First-principles data

[r²SCAN+rVV10] Co adatom on pseudomorphic 2 ML Zn/Cu(111) (remark: not checked against measurements; the added element's arrangement is assumed): hopping diffusion barrier E_hop along the lowest-barrier direction = 0.038 eV
[transition-state theory on ωB97M-V//r²SCAN+rVV10] otherwise bare GaAs(110), reaction H* + H* → H2(g) (recombinative desorption) at two bonded surface atoms (Al-H and As-H), 1.35 nm² cell (remark: r2SCAN+rVV10 missed its lab check on barriers; a higher saddle may lie on the way): base-10 logarithm of the barrier-crossing rate constant in s⁻¹ at 400 °C = 2.2, base-10 logarithm of the barrier-crossing rate constant in s⁻¹ at 550 °C = 4.2, base-10 logarithm of the barrier-crossing rate constant in s⁻¹ at 700 °C = 5.6
[transition-state theory on r²SCAN+rVV10] amorphous ZnSnO3, reaction Zn-O + H2 → Zn-H + H-O of one molecule with one Zn-O bond, at one 2.06 Å bond picked as typical, with the attacked Zn bonded to 5 O, and the leaving O to 2 Sn and 2 Zn at angles of 104°, 109° and 110° to the bond (remark: not checked against measurements; a learned potential made the glass; reducing the cations instead may be far more favourable; the attacked bond doesn't fully break; a higher saddle may lie on the way; no tunnelling or back reaction): log10(A/s⁻¹) at 25 °C (ZPE term included in A) = 14.0, log10(A/s⁻¹) at 400 °C (ZPE term included in A) = 13.2, log10(A/s⁻¹) at 900 °C (ZPE term included in A) = 12.8
[r²SCAN] Ag solute at the Ru(0001)∥bcc-Ta(110) CSL interface, one solute atom per 0.76 nm², matched at 6:5 surface cells, rotated by 19.5°, Ta strained by 0.2% and -1.8% (remark: this method missed its lab check; an idealized interface, with no sites tried inside the Ta; the conductor would break within itself first): ΔW_sep per solute atom (Rice-Wang), solute on the Ru fracture surface, negative for embrittlement = -1.26 eV, change in work of separation per unit area (solute on the Ru fracture surface) = -0.27 J/m^2
[LAK on r²SCAN geometries] amorphous In-Zn oxide (In:Zn = 1:1), O atom (bonded to 1 In and 3 Zn; 2.92 Å from the defect) at an O vacancy holding one H (charge -1; as H on metal; the missing O was bonded to 1 In and 3 Zn; nearest metals Zn at 2.2 Å, Zn at 2.2 Å, Zn at 2.2 Å, In at 2.3 Å and Zn at 2.7 Å) (remark: such values missed their lab check; a learned potential made the glass; it may ionize in a larger cell; metals trap two of the electrons, and in HSE06 such forms are almost never as stable as charge +1): ¹⁷O quadrupolar coupling constant C_Q = -1.57 MHz
[HSE06] an N dangling bond (backed by two Si) with added H near the interface of Si3N4 on the polar faces of GaN, 3.3 Å into the amorphous Si3N4 from interface 1, the Ga face, (0001), of GaN against Si3N4 (remark: one site in one model; the defect moves or rebonds away from this site; a lower structure may be missing; not checked against measurements): Eb,H (positive if bound) w.r.t. interstitial H 1.8 Å into amorphous Si3N4 at EF = GaN mid-gap = -0.24 eV, hydrogen binding energy relative to the interstitial 1.8 Å inside amorphous Si3N4, with the Fermi level at the GaN conduction band minimum (positive if bound) = -0.24 eV
[RPBE] Si dangling bond back-bonded to three Si atoms near the Al2O3/Si(001) interface, 0.9 Å into the Si from interface 1, the upper (001) face of Si against Al2O3, total charge 0, reaction: Si-H + NH3 → Si-NH2 + H2 (remark: one path at one site in one model; an end point may not be fully relaxed; the path dips below its start; not checked against measurements): reaction energy = -0.54 eV
[HSE06 on r²SCAN+rVV10 geometries] 2H-WSe2 (P63/mmc) with S on 6.25% of the Se sites (2.0×10²¹ cm⁻³), bulk layered crystal, periodic array of neutral dopants, at the undoped r2SCAN+rVV10 lattice, no spin-orbit coupling (remark: this method missed its lab check): theoretical ΔEg on doping (host-like band edges) = 0.005 eV